Mg7CdO8 (magnesium cadmium oxide) [#166], temperature: 300 by r2SCAN → phonon thermal conductivity κph in the direction where it is highest, from the Boltzmann equation with r2SCAN at 300 K 19.58 W/mK, Tr(κL)/3 of the isotopically pure material at 300 K (BTE, r2SCAN functional) 16.97 W/mK, Γ_4ph/Γ_total of heat-carrying phonons at 300 K (r2SCAN, BTE) 8.5 %, Λ50 at 300 K (phonon BTE, r2SCAN) 13.6 nm, κph,a (300 K, r2SCAN BTE) 19.58 W/mK, κL along b at 300 K (r2SCAN, phonon BTE) 19.58 W/mK
Ag3Au3Ge10P12 [#160], temperature: 300 by r²SCAN+rVV10 → phonon thermal conductivity κph in the direction where it is highest, from the Boltzmann equation with r2SCAN at 300 K 0.70 W/mK, Tr(κL)/3 of the isotopically pure material at 300 K (BTE, r2SCAN functional) 0.61 W/mK, Γ_4ph/Γ_total of heat-carrying phonons at 300 K (r2SCAN, BTE) 21.8 %, Λ50 at 300 K (phonon BTE, r2SCAN) 1.7 nm, κph,a (300 K, r2SCAN BTE) 0.55 W/mK, κL along b at 300 K (r2SCAN, phonon BTE) 0.55 W/mK
Ta2VWSe6 (tantalum vanadium tungsten selenide) [#182], temperature: 300 by r2SCAN (remark: without scattering by spins) → phonon thermal conductivity κph in the direction where it is highest, from the Boltzmann equation with r2SCAN at 300 K 13.61 W/mK, Tr(κL)/3 of the isotopically pure material at 300 K (BTE, r2SCAN functional) 10.62 W/mK, κph,a (300 K, r2SCAN BTE) 13.61 W/mK, κL along b at 300 K (r2SCAN, phonon BTE) 13.61 W/mK, lattice thermal conductivity κL in the c direction at 300 K from the phonon BTE with the r2SCAN functional 3.96 W/mK
Te4S [P3221], temperature: 300 by r²SCAN+rVV10 → phonon thermal conductivity κph in the direction where it is highest, from the Boltzmann equation with r2SCAN at 300 K 1.71 W/mK, Tr(κL)/3 of the isotopically pure material at 300 K (BTE, r2SCAN functional) 1.13 W/mK, Γ_4ph/Γ_total of heat-carrying phonons at 300 K (r2SCAN, BTE) 7.1 %, Λ50 at 300 K (phonon BTE, r2SCAN) 22.9 nm, κph,a (300 K, r2SCAN BTE) 0.83 W/mK, κL along b at 300 K (r2SCAN, phonon BTE) 0.83 W/mK
Zn3Sn2P4Te [#119], temperature: 300 by r²SCAN+rVV10 → phonon thermal conductivity κph in the direction where it is highest, from the Boltzmann equation with r2SCAN at 300 K 23.04 W/mK, Tr(κL)/3 of the isotopically pure material at 300 K (BTE, r2SCAN functional) 21.02 W/mK, Γ_4ph/Γ_total of heat-carrying phonons at 300 K (r2SCAN, BTE) 17.0 %, Λ50 at 300 K (phonon BTE, r2SCAN) 185.9 nm, κph,a (300 K, r2SCAN BTE) 23.04 W/mK, κL along b at 300 K (r2SCAN, phonon BTE) 23.04 W/mK
In7GaP8 [F-43m] by r²SCAN+rVV10 → phonon thermal conductivity κph in the direction where it is highest, from the Boltzmann equation with r2SCAN at 300 K 42.55 W/mK
Be4SiO6 [#21], temperature: 300 by r2SCAN → phonon thermal conductivity κph in the direction where it is highest, from the Boltzmann equation with r2SCAN at 300 K 96.55 W/mK, Tr(κL)/3 of the isotopically pure material at 300 K (BTE, r2SCAN functional) 90.86 W/mK, Γ_4ph/Γ_total of heat-carrying phonons at 300 K (r2SCAN, BTE) 1.7 %, Λ50 at 300 K (phonon BTE, r2SCAN) 110.7 nm, κph,a (300 K, r2SCAN BTE) 86.46 W/mK, κL along b at 300 K (r2SCAN, phonon BTE) 96.55 W/mK
Cu2HgSiSe4 [#121], temperature: 300 by r2SCAN → phonon thermal conductivity κph in the direction where it is highest, from the Boltzmann equation with r2SCAN at 300 K 1.46 W/mK, Tr(κL)/3 of the isotopically pure material at 300 K (BTE, r2SCAN functional) 1.37 W/mK, Γ_4ph/Γ_total of heat-carrying phonons at 300 K (r2SCAN, BTE) 27.0 %, Λ50 at 300 K (phonon BTE, r2SCAN) 50.0 nm, κph,a (300 K, r2SCAN BTE) 1.46 W/mK, κL along b at 300 K (r2SCAN, phonon BTE) 1.46 W/mK